Calculated properties

PBEsol ΔSCF on HSE06 geometries predicts that an N atom (bonded to 4 Ga at 1.87 to 1.98 Å; 2.0 Å from the defect's centre; 1.6 Å into the GaN from the interface at the Ga face (0001) of GaN) at a Ga dangling bond (backed by three N) (charge 0; spin moment 1 μB; 0.7 Å into the GaN from the interface at the Ga face (0001) of GaN) in a stack of SiO2 on the polar faces of GaN (remark: atoms' shifts narrowly missed their lab check; one small model of the interface) has a ΔE_init(N 1s) relative to the mean binding energy inside defect-free GaN of -0.56 eV and a N 1s core-level shift due to final-state screening, measured from the interior average of the GaN with the defect absent of 0.03 eV.

r2SCAN ΔSCF on r2SCAN+rVV10 geometries gives an N atom (in C2H7NSSb; bonded to 2 C and Sb; accepting an H bond from O) of the adsorbed product of the step O-Sb(NMe2)2* + H2S → O-Sb(NMe2)(SH)* + HNMe2 (earlier: Sb(NMe2)3 binds at O-H and loses NMe2 as HNMe2) on silanol-terminated SiO2 (α-cristobalite, (101) face) with 4.9 single ≡Si–OH sites per nm² (θ = 0.61 nm⁻²) (remark: not checked against measurements; the product may have lower forms) an initial-state part of the N 1s shift (relative to N bonded to 2 C and Sb in gaseous Sb(NMe2)3) of 1.54 eV.

r2SCAN ΔSCF on r2SCAN+rVV10 geometries gives an N atom (bonded to 2 H and C, and to La of the surface; donating 2 H bonds to O) of intact adsorbed aniline on clean hexagonal La2O3(0001) (θ = 0.83 nm⁻²) (remark: not checked against measurements) an initial-state part of the N 1s shift (relative to N bonded to 2 H and C in gaseous aniline) of 0.35 eV.